a-GaZnO (Ga:Zn = 1:1), Zn atom (bonded to 4 O; 3.66 Å from the defect) at an O vacancy (charge 0; the missing O was bonded to 2 Ga and 1 Zn; nearest metals Ga at 1.2 Å, Ga at 1.6 Å, Zn at 2.1 Å, Zn at 2.8 Å and Ga at 3.2 Å) | HSE06 on r²SCAN geometries (remark: such values missed their lab check; a learned potential made the glass) | quadrupole coupling C_Q of ⁶⁷Zn 20.0 MHz
fluorinated bixbyite In2O3(111), with 3.4 F per nm², ligand transfer F* + Hacac → acac* + HF, which hands acac to a top In atom (originally bonded to 3 O and 3 F), 1.78 nm² cell | r²SCAN+rVV10 (remark: not checked against measurements; the ligand ends on another atom) | reaction energy (from the separated reactants to the separated products) -0.24 eV
bare (0001)-oriented β-Si₃N₄ surface, C atom (bonded to 2 H, C and Al, and to Si of the surface) of intact adsorbed AlEt3, coverage 0.67 per nm² | r²SCAN ΔSCF on r²SCAN+rVV10 geometries (remark: its lab check passed, but had no case like this; the surface is metastable, as it has a lower form; at best metastable, as a reacted form is lower) | core-level C 1s binding energy (from the vacuum level of the adsorbate-free surface, calibrated to one measured line) 290.50 eV
amorphous SiC:H dielectric whose H atomic fraction is 42% (represented by Si₄₀C₄₄H₆₀), reaction Si-CH3 + H2S → Si-SH + CH4 of one molecule with one Si-CH3 bond, at one 1.86 Å bond picked as typical, with the attacked Si bonded to 4 C, and the leaving C to 3 H and 1 Si at angles of 107°, 113° and 114° to the bond | rev-vdW-DF2 on r²SCAN+rVV10 geometries (remark: the same calculation in r2SCAN+rVV10 missed its lab check on reaction energies; the glass is a bond-switching model) | reaction energy (from the free gas and the empty glass, with the by-product removed to the gas, negative if favourable) -0.85 eV
InGaAs₂, As recoil, CuAu-ordered zinc blende structure, bonded to 2 Ga and 2 In, 144-atom cell at 0 K, kicked along [1 -0.47 -0.69], 56° from pointing at a bonded neighbour, on a line that passes 1.2 Å from the In atom 4.8 Å ahead, one trajectory after a recoil of 13.1 eV | r2SCAN (remark: not checked against measurements) | potential energy over the perfect crystal's (at the trajectory's highest frame) 10.15 eV
gaseous TeH(SH), name: hydrido(sulfanyl)tellurium | G0W0@ωB97X-D3(BJ)//ωB97X-D3(BJ) | binding energy of occupied level 1 (counted from the highest, with levels of like energy grouped) 8.7 eV
reduction [WO₂Cl(OH)₂(H₂O)]⁻ + H⁺ + e⁻ = [WOCl(OH)₃(H₂O)]⁻ in aqueous solution | ωB97M-V/SMD//B3LYP-D4 with no outer waters (remark: this method missed its lab check; the method's mean absolute error on like measurements is 0.49 V) | standard reduction potential vs SHE -0.37 V
amorphous indium gallium zinc oxide with an atomic ratio of In:Ga:Zn = 1:1:4, Zn atom (neighbours O at 1.94, 2.03 and 2.04 Å; H at 1.69 Å; nearest metal Zn at 2.67 Å; 1.69 Å from the defect) at an O vacancy holding one H (charge +1; as H on metal; the missing O was bonded to 1 In and 3 Zn; nearest metals Zn at 1.8 Å, Zn at 1.8 Å, Zn at 2.0 Å, In at 2.4 Å and Ga at 3.6 Å) | HSE06 on r²SCAN geometries (remark: such values missed their lab check; a learned potential made the glass) | quadrupole coupling C_Q of ⁶⁷Zn -16.5 MHz | field-gradient asymmetry η 0.36
clean monoclinic ZrO₂(-111) surface, reaction Zr(SCH3)2* + CH3SH(g) → Zr(SCH3)3* + H* (on O) at a top Zr atom (originally bonded to 6 O), 1.33 nm² cell | rev-vdW-DF2//r²SCAN+rVV10 (remark: not checked against measurements; a state may be metastable) | reaction energy of the ligand's uptake 0.25 eV
amorphous indium gallium zinc oxide with an atomic ratio of In:Ga:Zn = 1:2:1, O atom (neighbours Ga at 1.79 Å (which has 4 O), In at 2.03 Å (4 O), Zn at 2.12 Å (4 O); 2.84 Å from the defect) at interstitial H (charge -1; as H on metal; nearest metals Ga at 1.7 Å, In at 2.1 Å, Zn at 3.5 Å, Ga at 3.6 Å and Ga at 3.8 Å) | HSE06 ΔSCF on r²SCAN geometries (remark: not checked against measurements; a learned potential made the glass; usually not the lowest form at this charge; includes a lasting rearrangement of the glass; without the cell's charged background, about 0.2 eV higher per unit of positive charge) | core-level O 1s binding-energy shift (relative to its element's mean in the defect-free film) -0.42 eV
clean bixbyite Y₂O₃(111) surface, C atom (in C5HF6O2; bonded to 3 F and C; one of 2 alike) of reacted hexafluoroacetylacetone (enol) (split into C5HF6O2 (on Y) and H (on O)), coverage 0.52 per nm² | r²SCAN ΔSCF on r²SCAN+rVV10 geometries (remark: not checked against measurements; other products may be lower; less sure, as electrons probably drifted into a level that the hole pulls down) | core-level C 1s binding-energy shift (relative to C bonded to 3 F and C in gaseous Hhfac, a mean over 2 such atoms) -0.96 eV | final-state (screening) part of the C 1s shift (relative to C bonded to 3 F and C in gaseous Hhfac, a mean over 2 such atoms) -1.24 eV
ScF3(100) at its fivefold site, reaction Sc* + NMe3(g) → Sc(NMe3)* at a top Sc atom (originally bonded to 5 F), 1.62 nm² cell | HSE06-D3(BJ)//r²SCAN+rVV10 (remark: not checked against measurements; includes a rearrangement of the surface) | reaction energy of the ligand's uptake -1.70 eV
the aqueous cleavage of the Si-N bond of Si(NH2)(OH)2-NH2 (a cluster model of silicon nitride) by F⁻ with NH4⁺, 3 further explicit waters, etchant at 1 mol/L, its parts already together, associative path | ωB97M-V/SMD//B3LYP-D4 (remark: this method missed its lab check; the change with temperature is unreliable; ωB97M-V's Si-N barriers are far below those from measured etch rates) | Gibbs energy barrier at 80 °C (largest rise from the reactants or any minimum reached first) 51.7 kJ/mol | log10 of the Eyring rate per bond in s⁻¹ (80 °C, 1 mol/L of preassociated etchant) 5.2
perovskite CaTiO3 with 4 Bi for Ca and 4 Sc for Ti in 8 formula units, one quasi-random cell, stress-free | PBEsol (remark: not checked against measurements; the perovskite cell's tilts and polarity may come from its cation order) | energy relative to 0.5 perovskite CaTiO3 + 0.5 perovskite BiScO3 98.8 meV per formula unit
Sr-doped polar orthorhombic Hf₀.₇₅Zr₀.₂₅O₂ (Pca2₁) with Sr on 6.25% of cation sites and charge-compensating vacancies on 3.12% of O sites, stress-free, one quasi-random Hf23Zr7Sr2O62 cell, uniform polarization reversal with oxygen crossing the cation planes, through Pbcm | PBEsol (remark: not checked against measurements) | switching barrier 135.7 meV per formula unit | energy of the reversed state relative to the start, with the dopants left in place -2.6 meV per formula unit | spontaneous polarization (half the charge switched along c) 62.8 μC/cm²
[Hf(C₂H₄NO₂)₂(OH)₃]⁻ dissolved in water, pentagonal bipyramidal, singlet, ligand bound by 2 amine N and 2 carboxyl O; ligand, in any protonation state: glycinate | B3LYP-D4/C-PCM with 12 explicit outer waters | mean bond length from Hf to the ligand's carboxyl O 2.231 Å | mean bond length from Hf to the ligand's amine N 2.384 Å | mean bond length from Hf to hydroxide 2.082 Å | number of hydrogen bonds donated to the outer waters 3 | number of hydrogen bonds accepted from the outer waters 9
zircon-type hafnium silicate, (Y_Hf–Si_Hf) defect complex, charge -1, Cs symmetry, atom: the defect's Si, with 5 O and 1 Si as neighbours | r2SCAN | single-atom (Einstein) wavenumber (stiffest axis, with all other atoms held) 499 cm-1 | single-atom (Einstein) wavenumber (middle axis, with all other atoms held) 487 cm-1 | single-atom (Einstein) wavenumber (softest axis, with all other atoms held) 368 cm-1
Ni/Cu(100) (single adatom, 3% biaxial compression) | transition-state theory on PBEsol with r²SCAN+rVV10's prefactor (remark: not checked against measurements; the prefactor is assumed, and may be tenfold off) | rate per path of exchange with a surface atom (25 °C) 6.3e-06 s⁻¹ | rate per path of exchange with a surface atom (100 °C) 0.023 s⁻¹ | rate per path of exchange with a surface atom (250 °C) 260 s⁻¹ | rate per path of exchange with a surface atom (400 °C) 47000 s⁻¹
the intermediate in the aqueous cleavage of the Si-N bond of Si(OH)3-NHSiH3 (a cluster model of silicon nitride) by acid hydrolysis with H3O⁺, no further explicit waters, etchant at 1 mol/L, associative path; at this point: adduct | B3LYP-D4/C-PCM | Si-N distance (bond to the leaving group) 1.890 Å
bare Ir(111), band of the antisymmetric Ti-N stretch of N bonded to two C, Ir and Ti (mixed with the skeletal bend at N bonded to two C, Ir and Ti; one mode per cell) at the reacting site after the step Ti(NMe2)4 → Ti(NMe2)3* + NMe2*, 1.0 nm² cell | r²SCAN+rVV10 (remark: such values missed their lab check in r2SCAN+rVV10; the product may have lower forms) | harmonic wavenumber 555 cm-1 | harmonic wavenumber with D in place of H 499 cm-1
antiparallel CdI₂-type ZnI₂ bilayer sliding from AbC AcB to AbC BaC stacking, sites lettered from the bottom, anions in capitals | LDA (remark: the same calculation in r2SCAN+rVV10 missed its lab check) | width of a shear domain wall (Frenkel-Kontorova model) 3.11 nm
otherwise H-covered Si(110), band of the Si-H stretch of SiH bonded to Ge and two Si (one mode per cell) beside the reacting site before the step GeH4(g) → GeH3* + H* (at two bonded surface atoms (bare Ge and bare Ge)), 1.3 nm² cell | r²SCAN+rVV10 | harmonic wavenumber 2129 cm-1 | anharmonic wavenumber (Morse estimate) 2048 cm-1 | harmonic wavenumber with D in place of H 1531 cm-1
magnesium aluminate spinel, Arᵢ center | r2SCAN (remark: the spin is unsure; a lower state may be missing) | unpaired electrons (charge +2) 0.0 | unpaired electrons (charge +1) 1 | unpaired electrons (charge 0) 0.0 | local moment on the Ar atom (charge +1, in its PAW sphere) 0.00 μB
InAl₃As₄ (space group #215), Li_Al center, an ordered alloy | DD-RSH-CAM (remark: this charge state isn't settled) | distance from the Li atom to its nearest neighbour, Al (charge +4) 2.65 Å | displacement of the Li atom from the lattice site (charge +4) 2.46 Å | distance from the Li atom to its nearest neighbour, As (charge +1) 2.53 Å | displacement of the Li atom from the lattice site (charge +1) 0.15 Å